Computed values

- CoGePd3Si3 [#6], +2% biaxial strain in the (001) plane: DFT (PBEsol) longest Ge–neighbour distance in the first coordination sphere 2.560 Å, out-of-plane strain ε⊥ for the (001) orientation -2.057 %
- Ge2Sb2Se2Te3 [#8], +3% biaxial strain in the (001) plane: DFT (PBE) longest Ge–neighbour distance in the first coordination sphere 3.737 Å, out-of-plane strain ε⊥ for the (001) orientation -0.490 %
- GeO6Si2 [#21], +0.8% biaxial strain in the (001) plane: DFT (PBEsol) longest Ge–neighbour distance in the first coordination sphere 1.732 Å, out-of-plane strain ε⊥ for the (001) orientation -1.003 %
- NbTi3Si2Ge2 [Pmmm], +1.5% uniaxial strain along [001]: DFT (PBE) longest Ge–neighbour distance in the first coordination sphere 2.987 Å, mean strain normal to the load axis -0.614 %
- Ni2SiGe [Pmc21], -0.75% uniaxial strain along [010]: DFT (PBE) longest Ge–neighbour distance in the first coordination sphere 2.451 Å, mean strain normal to the load axis 0.179 %
- ordered Cs0.5Rb0.5GeCl3 [#6], +0.8% uniaxial strain along [100]: DFT (PBEsol) longest Ge–neighbour distance in the first coordination sphere 2.338 Å, mean strain normal to the load axis -0.249 %
- CoGePtSi [#6], -1.5% biaxial strain in the (001) plane: DFT (PBE) longest Ge–neighbour distance in the first coordination sphere 2.827 Å, out-of-plane strain ε⊥ for the (001) orientation 1.525 %
- Ti4Si3Ge [P2/m], +0.8% uniaxial strain along [001]: DFT (PBEsol) longest Ge–neighbour distance in the first coordination sphere 2.976 Å, mean strain normal to the load axis -0.298 %
- Ge2O8SiZr [#5], -1.5% biaxial strain in the (001) plane: DFT (PBEsol) longest Ge–neighbour distance in the first coordination sphere 1.754 Å, out-of-plane strain ε⊥ for the (001) orientation -0.199 %
- GeSi3 [C2/m], at 1 GPa: r2SCAN meta-GGA longest Ge–neighbour distance in the first coordination sphere 2.431 Å, volume change -1.066 %
- monoclinic CoGe [C2/m], -1.6% biaxial strain in the (001) plane: DFT (PBEsol) longest Ge–neighbour distance in the first coordination sphere 2.471 Å, out-of-plane strain ε⊥ for the (001) orientation 1.125 %
- LaPdFeGe2 [F222], -2.4% biaxial strain in the (001) plane: DFT (PBEsol) longest Ge–neighbour distance in the first coordination sphere 2.622 Å, out-of-plane strain ε⊥ for the (001) orientation 2.771 %